Calculated properties

Sr2LuPO6 (space group Fm-3m, no. 225), started as C2/m; r2SCAN; energy difference ΔE with respect to the Fm-3m phase 0.00 meV per atom
ZrGe (space group Cmcm, no. 63); HSE06 (remark: doubtful: it includes the strain energy of another functional's geometry); energy difference ΔE with respect to the Fm-3m phase -48.54 meV per atom
Ni2GaAl (space group P4/mmm); PET-OMat-S (machine-learned potential); energy difference ΔE with respect to the Fm-3m phase 1.06 meV per atom
Sr2AuAs (space group R3m); PBEsol+D3(BJ); energy difference ΔE with respect to the Fm-3m phase 203.8 meV per atom
Ba2AuP (space group R-3m, no. 166); RPA@r2SCAN; energy difference ΔE with respect to the Fm-3m phase 12.51 meV per atom
Li2O (space group P42/mnm), started as Pnnm; PBEsol; energy difference ΔE with respect to the Fm-3m phase 63.28 meV per atom
Ba2AuAs (space group R3m); SCAN (remark: doubtful: it includes the strain energy of another functional's geometry); energy difference ΔE with respect to the Fm-3m phase 66.90 meV per atom
Rb2O (space group P63/mmc, no. 194); SCAN+rVV10 (remark: doubtful: it relaxed to a cell whose proportions differ from the given one's by over 8%); energy difference ΔE with respect to the Fm-3m phase 76.33 meV per atom